Relaxed structures from a DFT study of one Ar atom in amorphous LaAlO3

They can include metastable forms, forms that only their symmetry keeps from distorting, and reference structures, such as a clean host or a free molecule. Many lattices were held, and may come from another functional. Learned potentials proposed many of the starting structures, and made any amorphous part.

A cell of the film (21 Al, 21 La and 63 O atoms), relaxed in r2SCAN+rVV10:
105
Lattice="11.4109 -0.0648 0.4733 -0.0711 11.2932 -0.0575 0.4808 -0.0543 11.5943" pbc="T T T"
O 3.541 5.176 0.167
O 2.966 8.936 0.165
La 0.464 8.692 0.486
La 7.434 10.772 0.717
O 5.637 9.479 0.767
O 9.557 2.595 0.865
O 5.621 1.422 1.149
Al 1.312 2.51 1.168
La 8.267 4.502 1.397
Al 0.466 5.634 1.542
La 3.928 10.819 1.468
Al 9.989 1.059 1.584
O 1.212 4.095 1.907
O 2.439 1.395 2.005
O 1.512 6.944 2.129
O 0.603 10.227 2.342
La 3.42 4.915 2.423
O 4.907 6.795 2.392
O 11.385 1.581 2.58
O 8.804 0.314 2.676
Al 5.811 2.195 2.728
Al 1.159 0.534 2.894
O 10.395 5.274 2.919
O 10.269 8.061 2.854
O 7.23 3.181 2.983
O 7.839 6.255 3.251
O 4.72 3.392 3.484
Al 9.5 6.651 3.532
Al 2.153 7.651 3.614
O 3.442 8.881 3.624
O 5.2 0.792 3.672
Al 5.036 8.03 3.653
O 6.206 9.394 3.79
Al 11.043 9.186 3.95
Al 9.03 0.138 4.392
O 2.812 6.245 4.399
O 0.852 8.468 4.491
O 1.579 0.456 4.554
La 10.986 3.459 4.634
La 6.398 4.924 4.592
Al 5.904 10.911 4.616
O 2.011 3.586 4.685
O 9.791 9.959 4.871
O 9.902 1.469 5.077
La 3.572 1.985 5.22
O 5.518 7.27 5.18
O 7.533 0.058 5.31
O 9.617 6.842 5.306
O 8.655 4.174 5.428
Al 2.345 5.08 5.6
La 7.699 8.467 5.568
La 2.558 9.91 5.997
O 4.853 10.82 6.033
O 0.73 5.418 6.132
O 5.701 3.083 6.363
Al 8.878 5.606 6.373
O 7.317 6.252 6.748
La 8.007 2.204 6.757
O 3.589 4.81 6.8
La 11.385 0.703 6.974
O 2.474 0.879 6.984
O 10.748 2.976 7.032
La 11.223 7.578 7.067
O 2.505 7.881 7.092
O 0.411 9.837 7.116
O 6.584 9.196 7.517
La 4.943 7.062 7.607
Al 4.807 3.85 7.679
Al 5.451 10.565 7.685
Al 11.296 4.426 7.829
O 9.834 5.45 7.821
O 9.15 8.289 8.047
O 9.225 0.572 8.172
O 6.373 0.603 8.476
O 4.15 9.813 8.58
O 5.535 5.075 8.678
O 0.609 4.001 8.845
O 0.602 6.89 8.842
Al 2.07 7.861 8.79
O 7.937 3.147 8.878
Al 7.653 8.667 8.856
O 4.057 2.907 8.967
Al 7.904 0.297 9.258
La 2.465 1.202 9.301
O 11.623 0.84 9.407
La 7.842 5.42 9.361
O 3.439 7.085 9.568
O 6.64 7.494 9.65
O 1.744 9.369 9.742
La 10.633 9.954 9.713
O 8.07 9.989 9.918
La 2.6 4.774 9.988
La 10.19 2.52 10.128
Al 3.45 9.759 10.208
La 6.064 2.574 10.596
Al 10.983 6.413 10.722
O 8.016 1.178 10.756
O 9.742 5.196 10.822
O 3.817 0.074 10.901
O 1.868 2.664 11.074
O 10.538 8.051 11.211
O 7.028 4.446 11.45
O 0.808 6.06 11.473
La 5.184 7.228 11.597
O 10.524 11.029 11.9

A cell of the film (21 Al, 21 La and 63 O atoms), relaxed in r2SCAN+rVV10:
105
Lattice="11.4109 -0.0648 0.4733 -0.0711 11.2932 -0.0575 0.4808 -0.0543 11.5943" pbc="T T T"
La 1.124 8.613 0.432
O 7.189 7.591 0.704
La 4.543 0.223 0.983
O 9.303 2.776 0.998
Al 1.136 2.424 1.071
La 8.405 9.276 1.14
O 4.822 2.613 1.304
La 8.079 4.979 1.379
Al 0.443 5.582 1.543
Al 9.688 1.164 1.59
O 2.329 1.203 1.676
O 1.168 4.013 1.86
O 1.545 6.881 2.078
La 3.477 4.711 2.237
O 0.57 10.074 2.202
O 4.832 6.659 2.419
O 11.268 1.484 2.538
O 8.783 0.124 2.695
Al 1.155 0.392 2.72
Al 5.699 2.564 2.813
O 10.376 5.335 2.944
O 10.007 8.146 2.877
O 7.088 3.562 2.96
O 5.403 0.91 3.404
O 7.799 6.436 3.53
O 6.101 9.379 3.451
Al 9.504 6.664 3.648
Al 4.971 7.968 3.598
Al 2.11 7.433 3.664
O 3.353 8.673 3.751
O 4.623 3.512 3.878
Al 11.041 9.137 3.91
O 2.666 5.923 4.282
Al 5.937 10.904 4.345
Al 9.039 0.077 4.417
O 1.62 0.32 4.39
O 0.781 8.308 4.436
La 10.825 3.391 4.616
La 6.326 4.965 4.774
O 1.781 3.273 4.921
O 9.918 9.991 4.92
O 9.784 1.452 5.144
O 5.486 7.369 5.184
O 7.448 11.115 5.184
La 3.62 1.88 5.254
O 9.679 6.858 5.389
La 7.652 8.435 5.403
O 8.63 4.151 5.499
Al 2.263 4.866 5.586
O 4.876 10.833 5.794
La 2.581 9.815 5.874
O 0.709 5.36 6.191
Al 8.874 5.615 6.37
O 5.758 3.004 6.507
O 3.614 4.791 6.707
O 7.337 6.316 6.752
La 11.529 0.726 6.853
O 2.5 0.794 6.93
La 8.02 2.147 7.109
O 10.581 2.888 7.135
La 11.223 7.583 7.141
O 2.449 7.876 7.081
O 0.386 9.875 7.072
O 6.739 9.232 7.387
Al 5.565 10.568 7.446
La 4.953 7.11 7.63
Al 4.771 3.874 7.668
Al 11.202 4.359 7.819
O 9.822 5.466 7.818
O 4.303 9.71 8.343
O 6.418 0.555 8.37
O 9.235 8.293 8.358
O 5.567 5.058 8.669
Al 2.095 7.988 8.788
O 9.052 0.721 8.922
O 3.885 3.035 8.938
O 0.512 4.039 8.854
Al 7.633 8.753 8.871
O 0.58 7.114 8.971
O 11.661 0.866 9.226
La 2.435 1.228 9.24
O 7.94 3.248 9.169
La 7.947 5.599 9.339
O 6.512 7.544 9.449
O 3.383 7.12 9.597
La 10.519 10.144 9.674
Al 7.531 0.284 9.754
O 1.997 9.501 9.773
La 2.447 4.855 9.906
Al 3.771 9.816 10.027
O 7.893 9.916 10.156
La 10.272 2.478 10.282
O 4.038 0.206 10.554
La 5.802 3.103 10.607
O 9.725 5.51 10.911
Al 10.992 6.673 10.86
O 1.54 2.621 10.977
O 6.8 0.949 11.2
O 6.904 4.923 11.419
O 0.841 6.115 11.497
O 10.766 8.332 11.496
O 4.058 4.944 11.559
La 5.502 6.993 11.578
O 4.083 9.11 11.633
O 10.325 0.081 11.762

A cell of the film with one added Ar (21 Al, 1 Ar, 21 La and 63 O atoms), relaxed in r2SCAN+rVV10:
106
Lattice="11.3335 0.2882 -0.0086 0.2871 11.6971 -0.0425 -0.0135 -0.0481 11.3917" pbc="T T T"
O 6.228 3.996 -0.016
Al 6.591 5.712 0.05
O 0.74 9.896 -0.027
Al 2.487 9.669 0.069
O 3.037 8.031 0.406
Al 10.646 9.229 0.424
La 11.197 1.081 0.619
Al 2.311 3.796 0.576
O 5.178 1.349 0.762
O 9.485 3.047 0.91
O 8.057 6.298 0.856
O 5.392 6.709 0.888
La 10.283 5.259 1.026
O 1.569 5.323 1.063
O 1.161 2.649 1.205
Al 5.387 3.032 1.214
O 3.177 10.839 1.159
O 3.769 3.605 1.512
Al 4.052 7.478 1.744
O 9.236 0.466 2.061
La 5.673 11.016 2.098
O 10.478 9.451 2.233
O 7.629 9.736 2.413
O 4.925 8.772 2.576
Al 9.12 10.611 2.639
O 6.353 3.067 2.684
La 7.133 7.525 2.708
Al 1.803 5.72 2.821
Al 2.449 10.75 2.753
O 0.889 0.247 2.868
O 3.339 6.554 3.028
La 2.512 2.073 3.12
La 8.757 2.623 3.074
O 0.421 6.731 3.142
O 9.507 4.901 3.186
Al 0.302 8.422 3.414
O 1.853 9.254 3.417
O 3.786 11.314 3.745
O 2.083 4.33 3.905
O 6.566 0.509 3.978
Al 6.036 2.17 4.178
O 9.015 10.655 4.452
O 4.389 2.403 4.593
O 5.883 6.962 4.59
O 8.906 7.455 4.551
Al 9.663 5.772 4.684
La 4.411 5.015 4.798
La 4.037 8.872 4.848
O 9.763 1.893 5.123
O 11.018 9.118 5.078
La 0.309 11.558 5.088
O 7.173 2.889 5.249
Al 9.246 9.058 5.228
O 1.692 1.522 5.296
Al 7.401 11.109 5.262
O 11.148 5.668 5.6
O 5.758 10.432 5.69
O 8.604 5.094 5.94
O 3.1 7.011 6.067
La 3.743 0.585 6.197
Al 8.395 2.125 6.215
La 1.324 3.638 6.166
O 7.866 9.4 6.309
O 2.577 10.441 6.402
La 7.306 6.825 6.544
O 7.533 0.564 6.667
O 3.382 4.074 6.668
La 0.774 7.24 6.68
O 5.392 5.613 7.031
O 11.103 0.397 7.378
Al 4.211 6.873 7.413
O 5.185 8.36 7.439
Al 6.321 9.75 7.393
O 9.067 2.55 7.801
O 9.432 7.097 7.795
La 10.045 4.861 7.858
O 5.665 11.31 8.105
O 0.883 5.456 8.154
Al 6.731 0.763 8.259
O 0.466 2.628 8.332
Ar 9.914 10.002 8.307
Al 10.526 1.681 8.361
O 3.309 1.773 8.361
La 1.579 10.46 8.521
La 4.603 3.998 8.62
O 6.231 2.379 8.664
O 1.19 8.237 8.684
O 3.725 6.51 9.047
O 7.175 9.226 9.005
Al 1.882 2.246 9.306
O 7.499 0.296 9.762
O 6.634 6.364 9.829
La 8.793 7.397 9.942
O 10.122 1.361 10.005
O 3.386 9.932 9.969
O 9.403 4.917 10.079
La 1.58 6.454 10.106
La 5.12 8.214 10.105
O 1.715 0.755 10.22
O 2.499 3.668 10.221
La 4.204 0.335 10.278
La 8.215 2.694 10.341
Al 7.627 10.378 10.353
O 9.061 9.657 11.125
O 6.071 10.242 11.207
O 10.807 7.503 11.304

A cell of the film with one added Ar (21 Al, 1 Ar, 21 La and 63 O atoms), relaxed in r2SCAN+rVV10:
106
Lattice="11.3335 0.2882 -0.0086 0.2871 11.6971 -0.0425 -0.0135 -0.0481 11.3917" pbc="T T T"
O 10.888 7.553 -0.033
O 0.824 9.886 0.008
Al 6.783 5.826 0.133
Al 2.58 9.711 0.084
O 6.404 4.108 0.233
O 3.177 8.091 0.428
Al 10.718 9.234 0.44
Al 2.143 3.613 0.541
O 5.62 1.348 0.598
La 11.13 1.043 0.68
O 8.246 6.43 0.898
O 9.381 3.044 0.98
O 5.669 6.931 1.004
O 1.572 5.212 1.065
La 10.309 5.223 1.081
Al 5.434 2.977 1.213
O 3.256 10.9 1.177
O 0.971 2.619 1.346
O 3.677 3.14 1.276
Al 4.198 7.569 1.771
O 9.257 0.493 2.14
La 5.765 11.064 2.055
O 10.533 9.462 2.248
O 7.689 9.788 2.382
O 4.994 8.86 2.658
Al 9.183 10.619 2.677
O 6.125 3.107 2.819
Al 1.884 5.698 2.772
La 7.263 7.575 2.771
Al 2.495 10.72 2.773
O 0.886 0.155 2.915
O 3.473 6.465 2.901
La 8.629 2.641 3.102
O 0.515 6.717 3.124
La 2.463 2.007 3.172
O 9.421 4.912 3.234
Al 0.378 8.405 3.411
O 1.959 9.178 3.374
O 3.808 11.309 3.781
O 2.171 4.317 3.87
O 6.635 0.556 3.97
Al 5.934 2.14 4.283
O 9.057 10.644 4.481
O 5.938 6.969 4.623
O 4.292 2.284 4.734
Al 9.638 5.737 4.749
O 8.951 7.451 4.652
La 4.485 5.012 4.768
La 4.12 8.889 4.839
O 11.081 9.11 5.068
O 9.675 1.957 5.164
La 11.563 11.843 5.164
O 1.596 1.477 5.333
O 7.019 2.968 5.336
Al 9.317 9.064 5.306
Al 7.443 11.144 5.267
O 11.155 5.645 5.596
O 5.816 10.453 5.694
O 8.606 5.041 6.016
O 3.144 7.041 5.978
La 1.3 3.628 6.12
Al 8.301 2.221 6.24
La 3.652 0.485 6.26
O 7.945 9.444 6.363
O 2.396 10.459 6.492
O 3.352 4.138 6.601
La 7.337 6.828 6.606
O 7.468 0.63 6.65
La 0.803 7.209 6.679
O 5.387 5.621 7.075
Al 4.232 6.934 7.343
O 5.276 8.376 7.384
Al 6.405 9.773 7.387
O 10.998 11.817 7.439
O 9.5 7.087 7.769
O 8.911 2.546 7.873
La 10.056 4.8 7.924
O 0.906 5.394 8.144
O 5.673 11.288 8.141
O 0.353 2.416 8.15
Al 6.718 0.78 8.259
O 3.205 1.78 8.323
Al 10.325 1.562 8.359
La 4.471 3.932 8.493
La 1.367 10.416 8.634
O 0.826 8.232 8.721
O 6.063 2.316 8.776
O 3.563 6.79 8.914
O 7.274 9.234 8.981
Al 1.719 2.14 9.24
O 7.612 0.301 9.675
O 6.721 6.436 9.892
La 8.915 7.463 9.912
O 3.387 9.97 9.937
O 10.116 1.448 10.068
O 9.448 4.944 10.12
La 1.502 6.472 10.092
La 5.176 8.277 10.052
O 1.667 0.697 10.231
O 2.166 3.561 10.179
La 4.213 0.389 10.265
Al 7.716 10.406 10.301
La 8.126 2.659 10.437
O 9.197 9.725 11.046
Ar 4.035 5.328 11.103
O 6.144 10.264 11.158

A cell of the film with one added Ar (21 Al, 1 Ar, 21 La and 63 O atoms), relaxed in r2SCAN+rVV10:
106
Lattice="11.3335 0.2882 -0.0086 0.2871 11.6971 -0.0425 -0.0135 -0.0481 11.3917" pbc="T T T"
O 0.723 9.912 -0.034
O 6.277 4.05 0.051
Al 6.628 5.777 0.069
Al 2.461 9.644 0.064
O 2.991 8.01 0.413
Al 10.638 9.239 0.404
O 4.931 1.379 0.485
La 11.24 1.084 0.594
Al 2.344 3.777 0.559
O 9.516 3.093 0.892
O 8.069 6.411 0.893
O 5.405 6.778 0.892
O 1.567 5.293 1.044
La 10.252 5.331 1.036
Al 5.365 2.948 1.103
O 3.133 10.848 1.124
O 1.247 2.595 1.201
O 3.817 3.653 1.513
Al 4.039 7.515 1.737
La 5.639 11.175 1.98
O 9.317 0.47 2.057
O 10.446 9.444 2.214
O 7.608 9.91 2.215
O 6.407 2.408 2.416
O 4.888 8.871 2.51
Al 9.127 10.639 2.621
La 7.086 7.778 2.662
Al 2.433 10.777 2.731
Al 1.789 5.734 2.787
O 0.883 0.279 2.882
O 3.318 6.592 3.021
La 2.533 2.094 3.127
La 8.895 2.559 3.062
O 0.41 6.746 3.1
O 9.638 4.845 3.203
Ar 6.748 4.938 3.177
Al 0.285 8.431 3.397
O 1.82 9.293 3.411
O 3.769 11.36 3.721
O 2.057 4.36 3.899
O 6.388 0.323 4.075
Al 6.059 2.028 4.1
O 8.95 10.597 4.414
O 8.873 7.47 4.515
O 4.469 2.514 4.565
O 5.803 7.227 4.646
Al 9.626 5.78 4.668
La 4.033 8.888 4.822
La 4.259 5.088 4.861
O 7.321 2.758 5.026
O 11.015 9.108 5.071
O 9.893 1.875 5.169
La 0.407 11.499 5.153
O 1.733 1.521 5.303
Al 9.254 9.047 5.254
Al 7.357 11.016 5.311
O 11.09 5.666 5.607
O 5.708 10.342 5.769
O 8.518 5.113 5.892
La 1.219 3.603 6.137
O 3.056 7.075 6.111
La 3.756 0.578 6.18
Al 8.437 2.043 6.155
O 7.885 9.423 6.341
La 7.253 6.867 6.514
O 2.45 10.559 6.464
O 7.499 0.557 6.637
O 3.26 4.125 6.678
La 0.69 7.21 6.708
O 5.337 5.63 7.022
Al 4.177 6.906 7.447
Al 6.316 9.744 7.439
O 11.069 11.856 7.4
O 5.181 8.356 7.547
O 9.452 7.146 7.691
O 8.988 2.521 7.776
La 9.961 4.835 7.833
O 5.686 11.332 8.099
Al 6.743 0.806 8.243
O 0.391 2.504 8.218
O 0.8 5.395 8.172
Al 10.408 1.591 8.337
O 3.256 1.807 8.294
O 6.185 2.41 8.629
La 4.531 3.987 8.599
La 1.366 10.408 8.588
O 0.918 8.205 8.738
O 7.228 9.245 8.983
O 3.671 6.512 9.067
Al 1.809 2.23 9.237
O 7.534 0.342 9.731
O 6.662 6.42 9.844
La 8.839 7.463 9.855
O 3.293 9.85 9.922
O 10.103 1.415 10.023
O 9.354 4.958 10.044
La 4.094 0.271 10.111
O 1.634 0.722 10.121
La 1.536 6.422 10.111
La 5.125 8.228 10.125
O 2.432 3.636 10.19
Al 7.653 10.417 10.3
La 8.206 2.723 10.367
O 9.12 9.696 11.008
O 6.075 10.269 11.136
O 10.8 7.508 11.314

A cell of the film (21 Al, 21 La and 63 O atoms), relaxed in r2SCAN+rVV10:
105
Lattice="11.3335 0.2882 -0.0086 0.2871 11.6971 -0.0425 -0.0135 -0.0481 11.3917" pbc="T T T"
O 6.234 4.03 -0.019
Al 6.628 5.743 0.026
O 0.772 9.908 -0.021
Al 2.516 9.666 0.077
O 3.052 8.025 0.409
Al 10.681 9.238 0.416
La 11.187 1.081 0.644
Al 2.289 3.771 0.567
O 5.182 1.353 0.713
O 8.082 6.334 0.848
O 9.474 3.074 0.931
O 5.422 6.727 0.869
La 10.277 5.286 1.048
O 1.575 5.311 1.058
O 1.153 2.634 1.236
Al 5.386 3.034 1.186
O 3.204 10.834 1.17
O 3.759 3.583 1.483
Al 4.079 7.472 1.733
O 9.235 0.472 2.063
La 5.697 11.02 2.062
O 10.5 9.46 2.224
O 7.656 9.733 2.365
O 4.953 8.769 2.567
Al 9.137 10.612 2.64
O 6.345 3.031 2.658
La 7.163 7.528 2.714
Al 1.826 5.716 2.812
Al 2.46 10.739 2.764
O 0.892 0.223 2.892
O 3.371 6.541 3.018
La 2.512 2.061 3.133
La 8.759 2.63 3.086
O 0.439 6.724 3.128
O 9.455 4.935 3.201
Al 0.32 8.416 3.409
O 1.883 9.228 3.411
O 3.797 11.293 3.762
O 2.102 4.329 3.902
O 6.57 0.492 3.959
Al 6.03 2.15 4.162
O 9.019 10.649 4.445
O 4.391 2.388 4.604
O 5.891 6.987 4.612
O 8.904 7.47 4.586
Al 9.638 5.777 4.711
La 4.435 5.007 4.812
La 4.069 8.847 4.823
O 11.038 9.117 5.071
O 9.786 1.916 5.156
O 7.184 2.9 5.202
La 0.321 11.54 5.158
O 1.681 1.514 5.317
Al 9.271 9.073 5.262
Al 7.407 11.111 5.259
O 11.136 5.658 5.6
O 5.771 10.412 5.691
O 8.588 5.099 5.977
O 3.097 7.04 6.082
La 3.717 0.551 6.221
Al 8.383 2.142 6.205
La 1.325 3.647 6.153
O 7.91 9.443 6.345
O 2.453 10.515 6.473
O 7.495 0.6 6.637
La 7.314 6.848 6.578
O 3.39 4.081 6.658
La 0.735 7.232 6.705
O 5.393 5.623 7.043
Al 4.218 6.893 7.417
Al 6.358 9.763 7.394
O 11.089 11.863 7.418
O 5.215 8.369 7.452
O 9.008 2.544 7.818
O 9.517 7.133 7.753
La 10.051 4.83 7.87
O 5.683 11.314 8.109
Al 6.736 0.79 8.245
O 0.436 2.485 8.231
O 0.897 5.408 8.158
Al 10.428 1.598 8.353
O 3.295 1.784 8.359
La 4.571 3.995 8.621
La 1.424 10.438 8.608
O 6.196 2.386 8.679
O 0.993 8.229 8.737
O 3.71 6.548 9.049
O 7.243 9.236 8.977
Al 1.837 2.214 9.278
O 7.553 0.325 9.719
O 6.683 6.406 9.807
La 8.864 7.444 9.896
O 10.127 1.415 10.04
O 3.369 9.916 9.95
O 9.421 4.937 10.073
La 1.579 6.444 10.12
La 5.157 8.241 10.097
La 4.188 0.331 10.243
O 1.697 0.737 10.218
O 2.425 3.646 10.205
Al 7.689 10.404 10.297
La 8.203 2.707 10.363
O 9.153 9.697 11.027
O 6.126 10.261 11.165
O 10.829 7.503 11.331

A cell of the film (21 Al, 21 La and 63 O atoms), relaxed in r2SCAN+rVV10:
105
Lattice="11.9052 0.3517 0.0342 0.347 11.219 -0.4251 0.0254 -0.4114 11.3609" pbc="T T T"
O 6.97 8.974 -0.081
O 9.179 7.18 0.044
O 12.057 8.433 -0.019
Al 7.476 3.198 0.106
La 6.223 6.371 0.1
O 2.93 9.75 0.132
O 1.776 1.264 0.332
La 2.364 7.331 0.392
La 1.055 3.588 0.573
Al 3.445 1.391 0.797
O 3.865 3.141 0.792
O 11.233 5.34 0.804
Al 8.43 8.559 0.823
O 7.643 4.69 0.993
O 9.284 10.049 1.136
La 5.139 9.779 1.427
O 7.235 2.272 1.578
O 4.447 7.537 1.727
O 10.354 1.061 1.809
O 2.43 5.173 1.925
La 9.506 5.978 2.018
O 7.632 7.639 2.164
La 11.673 9.856 2.2
O 3.917 0.744 2.305
Al 3.85 4.185 2.298
O 5.481 4.826 2.437
Al 6.926 3.773 2.598
O 0.367 2.918 2.793
O 1.857 8.144 2.774
O 10.907 7.696 3.02
O 6.363 11.119 3.046
Al 11.138 1.97 3.053
La 8.185 0.574 3.157
Al 3.507 7.807 3.259
O 3.746 3.022 3.639
O 8.082 4.72 3.629
Al 4.906 1.444 3.653
La 0.926 6.013 3.687
O 0.156 0.384 3.903
O 4.689 8.935 3.893
O 10.092 10.418 3.906
O 6.386 2.579 3.968
La 6.204 6.773 3.998
O 9.739 2.401 4.114
O 3.507 6.417 4.318
La 1.776 1.894 4.65
Al 9.244 3.969 4.759
La 9.761 8.417 4.968
O 10.544 5.091 5.106
O 7.463 8.303 5.107
O 4.256 0.877 5.231
O 1.454 4.353 5.227
La 6.033 10.129 5.408
Al 6.899 2.573 5.664
O 0.403 7.464 5.689
La 3.796 4.679 5.911
O 7.416 0.928 6.05
O 8.202 3.649 6.137
La 10.383 0.743 6.162
Al 11.861 4.492 6.198
O 5.846 6.05 6.28
O 11.833 2.772 6.466
O 5.561 2.937 6.736
Al 4.353 1.673 6.806
O 2.792 2.403 6.839
La 1.974 9.146 6.769
O 9.735 10.009 6.767
O 0.708 -0.148 6.868
O 4.272 9.363 7.08
Al 11.756 7.159 7.244
O 9.973 7.357 7.373
La 8.059 5.72 7.545
O 11.943 5.483 7.626
O 3.189 5.736 7.82
O 4.971 0.538 7.988
Al 9.296 8.893 8.026
La 5.008 7.249 8.212
O 9.707 1.569 8.279
O 7.599 8.498 8.276
La 1.22 1.647 8.369
O 0.626 7.841 8.437
La 7.343 1.374 8.497
Al 4.441 10.609 8.641
O 2.657 10.66 8.819
O 9.391 4.508 8.972
O 6.665 6.016 9.245
Al 9.99 2.928 9.353
Al 2.976 4.963 9.389
O 3.296 3.224 9.464
O 5.27 9.361 9.537
O 10.103 9.109 9.557
O 7.807 10.922 9.613
Al 6.999 9.366 9.696
O 11.643 3.034 9.906
Al 11.808 8.932 9.887
La 11.052 5.881 10.087
O 0.357 10.216 10.232
O 6.202 2.878 10.281
O 1.515 5.149 10.348
O 4.106 6.007 10.331
Al 4.52 2.486 10.438
Al 2.062 10.483 10.509
O 4.304 0.712 10.598
O 8.87 2.263 10.573
La 9.617 0.047 11.105

A cell of the film with one added Ar (21 Al, 1 Ar, 21 La and 63 O atoms), relaxed in r2SCAN+rVV10:
106
Lattice="11.9052 0.3517 0.0342 0.347 11.219 -0.4251 0.0254 -0.4114 11.3609" pbc="T T T"
O 6.994 8.986 -0.073
O 9.185 7.173 0.035
Al 7.472 3.2 0.103
La 6.232 6.343 0.091
O 12.016 8.442 0.058
O 2.917 9.747 0.156
O 1.777 1.265 0.386
La 2.36 7.328 0.352
La 1.061 3.601 0.553
Al 3.462 1.408 0.799
O 3.857 3.159 0.78
O 11.258 5.369 0.798
Al 8.455 8.557 0.821
O 7.688 4.679 0.996
O 9.325 10.043 1.131
La 5.163 9.757 1.396
O 7.225 2.263 1.565
O 4.489 7.487 1.592
O 10.338 1.094 1.792
O 2.425 5.164 1.896
La 9.53 5.982 2.018
O 7.691 7.646 2.181
La 11.649 9.86 2.183
O 3.948 0.739 2.293
Al 3.863 4.214 2.294
O 5.508 4.818 2.384
Al 6.943 3.769 2.583
O 1.95 8.012 2.711
O 0.304 2.998 2.783
Al 11.082 2.034 3.04
O 10.944 7.714 3.028
O 6.377 11.094 3.034
La 8.184 0.571 3.15
Al 3.617 7.66 3.16
Al 4.931 1.444 3.637
O 3.759 3.029 3.618
O 8.068 4.748 3.628
La 0.944 6.024 3.663
O 4.863 8.751 3.803
O 0.081 0.492 3.93
O 10.093 10.412 3.897
O 6.401 2.582 3.958
La 6.293 6.723 4.018
O 9.674 2.439 4.084
O 3.626 6.273 4.214
Ar 2.567 10.228 4.32
La 1.742 2.019 4.587
Al 9.216 3.995 4.762
La 9.794 8.419 4.987
O 10.519 5.112 5.112
O 4.344 0.884 5.222
O 1.444 4.385 5.234
O 7.504 8.273 5.167
La 6.055 10.092 5.387
Al 6.896 2.561 5.66
O 0.416 7.479 5.748
La 3.827 4.673 5.926
O 7.425 0.919 6.039
O 8.181 3.659 6.136
La 10.35 0.761 6.159
Al 11.84 4.503 6.188
O 5.843 6.041 6.31
O 11.83 2.781 6.435
O 5.567 2.928 6.748
Al 4.358 1.657 6.795
O 2.785 2.366 6.797
O 9.714 10.013 6.773
La 1.894 9.149 7.009
O 0.532 -0.186 7.091
O 4.233 9.366 7.104
Al 11.736 7.135 7.272
O 9.961 7.36 7.396
La 8.049 5.732 7.542
O 11.918 5.457 7.634
O 3.162 5.765 7.795
O 4.971 0.527 7.985
Al 9.277 8.9 8.032
La 5.007 7.263 8.22
O 9.661 1.605 8.256
O 7.577 8.522 8.278
La 1.196 1.67 8.354
La 7.319 1.384 8.494
O 0.567 7.748 8.549
Al 4.444 10.626 8.664
O 2.663 10.685 8.874
O 9.375 4.523 8.977
O 6.672 6.037 9.242
Al 9.966 2.941 9.344
O 3.302 3.231 9.425
Al 2.97 4.968 9.357
O 10.066 9.124 9.575
O 5.265 9.376 9.572
O 7.793 10.944 9.628
Al 6.998 9.383 9.707
O 11.617 3.032 9.908
Al 11.753 8.915 9.958
La 11.04 5.874 10.078
O 6.194 2.919 10.286
O 1.511 5.137 10.32
O 4.109 5.997 10.288
O 0.354 10.195 10.252
Al 4.513 2.513 10.431
O 4.309 0.737 10.594
O 8.855 2.267 10.56
Al 2.051 10.493 10.553
La 9.611 0.074 11.092

A cell of the film with one added Ar (21 Al, 1 Ar, 21 La and 63 O atoms), relaxed in r2SCAN+rVV10:
106
Lattice="11.9052 0.3517 0.0342 0.347 11.219 -0.4251 0.0254 -0.4114 11.3609" pbc="T T T"
O 6.98 8.993 -0.105
O 9.184 7.177 0.045
O 12.013 8.445 0.025
Al 7.491 3.214 0.089
La 6.194 6.334 0.122
O 2.95 9.661 0.113
O 1.905 1.221 0.396
La 2.341 7.318 0.419
Al 3.612 1.457 0.633
O 3.876 3.235 0.65
La 1.039 3.548 0.597
O 11.249 5.35 0.834
Al 8.421 8.551 0.809
O 7.66 4.688 1.004
O 9.29 10.031 1.141
La 5.234 9.688 1.443
O 7.288 2.265 1.554
O 4.442 7.454 1.703
O 10.363 1.048 1.852
O 2.396 5.109 1.926
O 4.38 0.782 1.987
La 9.488 5.975 2.013
O 7.579 7.643 2.129
La 11.568 9.803 2.192
Al 3.847 4.154 2.258
O 5.482 4.773 2.411
Al 6.94 3.751 2.58
O 0.272 2.984 2.818
O 1.874 7.952 2.809
O 10.879 7.68 3.028
Ar 2.665 10.597 2.96
Al 11.045 2.033 3.104
O 6.394 11.002 3.122
La 8.164 0.562 3.176
Al 3.546 7.635 3.259
O 3.694 2.89 3.496
Al 4.933 1.417 3.577
O 8.041 4.749 3.643
La 0.889 5.934 3.673
O 6.393 2.543 3.933
O 4.744 8.739 3.941
O 10.053 10.374 3.904
O 11.886 0.884 4.127
O 9.621 2.455 4.109
La 6.226 6.682 4.057
O 3.579 6.222 4.28
La 1.694 1.997 4.695
Al 9.188 4.012 4.795
La 9.779 8.383 5.018
O 4.254 0.835 5.138
O 10.498 5.111 5.178
O 7.496 8.199 5.17
O 1.412 4.362 5.3
La 6.06 10.068 5.393
Al 6.888 2.566 5.639
O 0.391 7.453 5.722
O 7.449 0.941 6.031
La 3.774 4.692 6.037
La 10.362 0.743 6.161
O 8.137 3.688 6.158
Al 11.812 4.515 6.276
O 5.804 6.038 6.362
O 11.793 2.8 6.554
Al 4.352 1.615 6.707
O 5.52 2.917 6.671
O 2.784 2.324 6.817
La 1.963 9.128 6.817
O 9.722 10.008 6.773
O 0.677 -0.165 6.92
O 4.256 9.36 7.079
Al 11.758 7.177 7.294
O 9.976 7.371 7.44
La 8.042 5.749 7.581
O 11.95 5.508 7.691
O 3.107 5.925 7.811
O 5.024 0.478 7.852
Al 9.297 8.919 8.055
O 9.685 1.569 8.283
La 5.016 7.318 8.269
O 7.592 8.55 8.292
La 1.223 1.611 8.382
La 7.339 1.385 8.475
O 0.613 7.86 8.49
Al 4.451 10.66 8.584
O 2.667 10.65 8.837
O 9.421 4.517 8.957
Al 10.003 2.933 9.339
O 3.368 3.38 9.273
O 6.672 6.049 9.283
Al 2.932 5.076 9.352
O 5.28 9.465 9.549
O 10.102 9.173 9.582
O 7.822 10.981 9.641
Al 7.005 9.435 9.703
O 11.648 2.993 9.933
Al 11.8 8.962 9.934
La 11.053 5.886 10.108
O 6.244 2.978 10.242
Al 4.539 2.65 10.296
O 4.086 6.067 10.309
O 0.387 10.233 10.299
O 4.312 0.876 10.356
O 1.504 5.141 10.363
Al 2.111 10.453 10.545
O 8.895 2.294 10.575
La 9.629 0.101 11.124
